PBE predicts that the (11-20) facet of TaNbC2 (P-6m2, No. 187) (6.1 Å thick layer) has a work function of 3.8 eV.
MEAM (force field) gives PdNi3 (Pmmm, No. 47) a shear modulus (Hill average) of 75.44 GPa and a Young's modulus (Hill average) of 199.5 GPa.